DFT results

r²SCAN with a full core hole run on amorphous Ga-Zn oxide (Ga:Zn = 1:1), O atom (neighbours Ga at 1.83 Å (which has 4 O), Ga at 1.88 Å (4 O), Zn at 1.97 Å (5 O)), defect-free, quenched sample 7, 1 eV broadening, energy scale calibrated to ZnO's measured peak (remark: such values missed their lab check; a learned potential made the glass) finished: rising-edge energy at 0.25 Mb in the O K-edge absorption spectrum = 532.63 eV, E_centroid (O K-edge XAS, 528–548 eV) = 538.79 eV, O K-edge XANES peak energy (peak 1 of 3) = 534.7 eV, position of the 2nd of 3 oxygen K-edge absorption peaks = 538.3 eV, O K-edge XANES peak position (peak 3 of 3) = 546.4 eV
rev-vdW-DF2 run on dissociation of adsorbed H2O into adsorbed OH and H on Ru(10-15) with 1.8 preadsorbed ethylbenzene molecules per nm², 1.69 nm² cell, PhEt: ethylbenzene finished: length of the breaking O-H bond in the transition state = 1.38 Å, rigid-slab imaginary frequency at the first-order saddle point, given as a positive number = 1126 1/cm, total net Bader charge of the adsorbed species in the TS geometry = -0.37 e, ZPE correction to the forward barrier = -0.19 eV
PBEsol run on trinickel aluminide (Ni3Al) in Pm-3m, #221, oxygen atoms inserted at random interstitial positions, 2.9 per 100 lattice sites, begun with parallel moments finished: mass per unit volume = 7.64 g/cm³, ΔV/V0 vs. the defect-free crystal with equal site count (uncertainty ≥ 0.5 percentage points) = 2.3 %
r2SCAN run on In-Ga-Zn oxide (amorphous, 1:3:6 metal atomic ratio), Ga atom (bonded to 4 O; 3.08 Å from the defect) at interstitial H (charge -1; as a hydroxyl; nearest metals Zn at 2.4 Å, Zn at 2.4 Å, Ga at 2.6 Å, In at 2.7 Å and Ga at 3.0 Å) (remark: not checked against measurements; a learned potential made the glass; metals trap two of the electrons, and in HSE06 such forms are almost never as stable as charge +1; includes a lasting rearrangement of the glass; without the cell's charged background, about 0.2 eV higher per unit of positive charge; with the core hole its sign may differ) finished: initial-state gallium 1s core-electron binding energy minus its mean value in the film without defects = 0.14 eV, initial-state ΔBE(Ga 1s) vs. the same atom without the defect = -0.18 eV
rev-vdW-DF2 run on adsorbate-free RuO2(110), ordered monolayer of the sulfonic acid C12H26O3S (R-SO3H → RSO3* + H*, R = dodecyl, H* on a surface anion), 3.4 molecules per nm², 2 per cell (remark: not checked against measurements; r2SCAN+rVV10's magnetism here may be an artefact; without spin, though the layer may be magnetic) finished: energy change per molecule on reaction of the gas with the uncoated surface (negative if energy is released) = -3.43 eV, area-normalized reaction energy with respect to the uncoated substrate and the vapor (negative values favorable) = -11.7 eV/nm²
rev-vdW-DF2 run on H in place of one Ir atom 1.8 Å below the Ir(100) surface, H sits at the side of the vacancy, whose formation is included (remark: this method missed its lab check on pure metals; the real surface reconstructs, unlike this one; metastable, as the impurity lies lower away from the site) finished: E_subst(H_Ir) relative to ½ H2(g) and Ir(s) = 1.91 eV, solute segregation energy (zero at the corresponding site 3.8 Å deep, negative where this site is more stable) = -0.22 eV
ωB97X-D3(BJ) run on the transition state of the gas-phase oxidative addition Co(CO)3 + CH3OH → CoH(CH3O)(CO)3, doublet path finished: modulus of the imaginary frequency ω‡ = 1001 1/cm, Hirshfeld group charge Q of the atoms originating from the first reactant = 0.17 e, spin density summed over the first reactant's atoms = 1.06
HSE06 run on rutile germania, substitutional As impurity at the Ge site complexed with a substitutional As impurity at the Ge site, charge +1, spin 1/2, about C2v symmetry, nucleus: O with 2 As at 1.81 to 2.01 Å and 1 Ge at 1.95 Å, 2.01 Å from the atom with the most spin, mean of 2 alike (remark: this charge is never the stable one) finished: p contribution to the site's PAW-sphere spin magnetisation = 0.069 electrons
HSE06 ΔSCF on r²SCAN geometries run on amorphous In-Zn oxide (In:Zn = 2:1), In atom (neighbours O at 2.05, 2.09, 2.18, 2.29 and 2.34 Å; nearest metal In at 3.20 Å; 2.47 Å from the defect) at an O vacancy (charge +2; the missing O was bonded to 4 In and 1 Zn; nearest metals In at 2.3 Å, In at 2.3 Å, Zn at 2.4 Å, In at 2.4 Å and In at 2.5 Å) (remark: not checked against measurements; a learned potential made the glass; without the cell's charged background, about 0.2 eV higher per unit of positive charge) finished: In 3d XPS binding energy shift vs. the mean over In atoms in the defect-free film = 0.75 eV
HSE06 ΔSCF on r²SCAN geometries run on amorphous In-Zn mixed oxide with a molar In-to-Zn ratio of 5:1, nearest metal to an H on metal at an O vacancy holding one H (charge +1) (remark: not checked against measurements; a learned potential made the glass; without the cell's charged background, about 0.2 eV higher per unit of positive charge; some sites include a lasting rearrangement of the glass) finished: minimum Zn 2p core-level binding-energy shift over 7 Zn sites (relative to the Zn mean in the defect-free film) = 0.29 eV, Zn 2p binding energy minus its mean over Zn atoms in the defect-free film, highest of 7 sites where the atom in question is Zn = 0.51 eV
LAK on r²SCAN geometries run on amorphous Ga-Zn mixed oxide with a molar Ga-to-Zn ratio of 2:1, Ga atom (bonded to 4 O; 3.15 Å from the defect) at an O vacancy holding one H (charge -1; as H on metal; the missing O was bonded to 2 Ga and 1 Zn; nearest metals Ga at 1.7 Å, Zn at 2.0 Å, Ga at 2.5 Å, Zn at 3.0 Å and Ga at 3.1 Å) (remark: such values missed their lab check; a learned potential made the glass; metals trap two of the electrons) finished: C_Q (e²qQ/h) of ⁷¹Ga = -15.2 MHz
PBEsol on HSE06 geometries run on diamond-cubic germanium, substitutional vanadium atom, at the measured lattice, charge -1, spin 1, about Td symmetry finished: summed spin population Σρ(Ge) = -0.06 electrons, summed spin population Σρ(V) = 2.06 electrons
HSE06 on r²SCAN+rVV10 geometries run on ZnO (wurtzite), Ca content 25% of cation sites, (0001) film at -3% biaxial strain, one quasi-random Zn36Ca12O48 cell, lowest unconstrained path found for polarization reversal in 48 formula units finished: calculated band gap (at the transition state) = 2.98 eV
DD-PBE0 on HSE06 geometries run on zinc blende gallium arsenide, substitutional Si impurity at the As site complexed with a Ga-on-As antisite defect, charge +1, spin 1, about Cs symmetry, nucleus: As with 4 Ga at 2.43 to 2.47 Å, 4.11 Å from the atom with the most spin, mean of 2 alike (remark: the ground state is unsure) finished: quadrupole coupling constant e²qQ/h of ⁷⁵As = 17.8 MHz, integrated spin magnetization in the atom's Voronoi volume = 0.050 electrons
HSE06-D3(BJ)//r²SCAN+rVV10 with a ωB97M-V cluster correction run on (100) surface of Si0.5Ge0.5 in the 2×1 reconstruction with one Cl at each end of every dimer, etch step H(g) → H (on the site's neighbour Si), with the surface's Ge-Si parted (the first reaction of H• near the Ge-Si back bond of (*Si)2(*SiCl)GeCl), near the site: one Si that starts bonded to Si at 2.34, Ge at 2.39, Ge at 2.40 and Ge at 2.40 Å, 1.22 nm² cell (remark: r2SCAN+rVV10 missed its lab check on barriers; another bond may react more easily; one random arrangement of the alloy; semilocal DFT tends to lower or remove radicals' barriers; the saddle may be that of another motion) finished: reaction barrier measured from the adsorbed initial state = 0.05 eV, transition state energy ETS referenced to the free reactants = 0.03 eV, reverse barrier height = 1.16 eV, overall forward barrier (maximum energy rise between any two states in reaction order) = 0.05 eV
PBEsol on HSE06 geometries run on m-zirconium dioxide, substitutional Cl impurity at the O site complexed with a substitutional C impurity at the O site, charge -2, spin 1/2, on the O site with 4 Zr at a mean 2.21 Å and the O site with 3 Zr at a mean 2.09 Å, about C1 symmetry, nucleus: Zr with 7 O at 2.06 to 2.28 Å, 3.11 Å from the atom with the most spin (remark: hardly checked against measurements for such a metal; the orbital term is left out, and may be large; the isotropic part lacks core polarization) finished: ⁹¹Zr anisotropic hyperfine coupling constant b (A∥ = a + 2b) = -6.95 MHz
HSE06 ΔSCF on r²SCAN+rVV10 geometries run on hydroxylated monoclinic HfO2(001), with 7.6 bridging OH per nm², O atom (bonded to H and C, and to Hf of the surface; donating an H bond to O) of intact adsorbed EtOH, coverage 0.95 per nm² (remark: not checked against measurements) finished: O 1s core-electron binding-energy shift with respect to O bonded to H and C in gaseous C2H5OH = -0.21 eV
r²SCAN+rVV10 run on polar orthorhombic (Pca21) Hf0.25Zr0.75O2 with Gd on 6.25% of the cation sites and compensating vacancies on 1.56% of the O sites, stress-free, one quasi-random Zr23Hf7Gd2O63 cell, uniform polarization reversal with oxygen crossing the cation planes, through Pbcm (remark: this method missed its lab check; real films switch at far lower fields) finished: theoretical intrinsic coercivity from the steepest slope of the polarization-reversal path, forward = 16.0 MV/cm, Ec (intrinsic, max. path slope, backward) = 15.1 MV/cm
r2SCAN run on Ti on Hf's site near the interface of monoclinic HfO2(001) on amorphous SiO2, 0.8 Å into the monoclinic HfO2 from interface 2, at a site bonded to 7 O, Fermi level at the VBM of monoclinic HfO2, against hcp Ti and hcp Hf (remark: one site in one model; not checked against measurements) finished: defect formation energy in charge state 0 = 1.39 eV, defect formation energy in charge state -1 = 5.48 eV
r2SCAN run on α-gallium nitride, Be in an interstitial position complexed with a substitutional Mn impurity at the Ga site, charge +1, Cs symmetry, local vibrational mode: the highest of 7 finished: vibrational frequency in the harmonic approximation = 865 1/cm
PBEsol on r²SCAN+rVV10 geometries run on short-circuited MoN(0001)/Pca2_1-ZrO2(001)/MoN(0001) heterostructure with each electrode terminated by its N plane, 8 cation planes thick, NiAs-type MoN strained to fit the film, abrupt single-domain model, polarization counted from cubic fluorite (remark: the same calculation in HSE06 missed its lab check; the electrode is strained by up to 7.6%; an electrode reconstructed) finished: hole Schottky barrier height with polarization pointing toward the interface = 0.90 eV
DD-PBE0 on HSE06 geometries run on quartz (silica) in P3221, #154, substitutional S impurity at the O site complexed with a substitutional B impurity at the Si site, charge 0, spin 1/2, about C1 symmetry, nucleus: O with 2 Si at 1.61 Å, 3.02 Å from the atom with the most spin finished: isotropic ¹⁷O hyperfine constant A_iso = -7.59 MHz, anisotropic ¹⁷O hyperfine coupling constant b (A∥ = a + 2b) = -1.95 MHz, electric quadrupole interaction constant eQV_zz/h of O-17 = -5.47 MHz, integrated spin magnetization in the atom's Voronoi volume = 0.015 electrons
r2SCAN run on Ca-doped polar orthorhombic Hf0.5Zr0.5O2 (Pca2₁) with Ca on 6.25% of cation sites and charge-compensating vacancies on 3.12% of O sites, clamped to the polar phase's (111) plane at -2% biaxial strain, in its own lowest orientation, one quasi-random Hf15Zr15Ca2O62 cell (remark: not checked against measurements) finished: energy above the polar Pca2_1 film = 0.0 meV per formula unit
r2SCAN run on rutile tin dioxide, substitutional Cd impurity at the Sn site, in its lowest form at each charge (remark: the supercell may bias an open shell's anisotropy; not checked against measurements) finished: algebraically smallest eigenvalue of Pij, the elastic dipole tensor, in the -1 charge state with EF at the valence-band edge (positive if the crystal expands) = 5.5 eV, intermediate principal component of the defect elastic dipole in charge state -1, Fermi energy at the valence-band maximum, positive for a defect that expands the host = 10.4 eV, P_max(q = -1, EF = E_VBM), largest eigenvalue of the elastic dipole tensor (positive = expansion) = 11.9 eV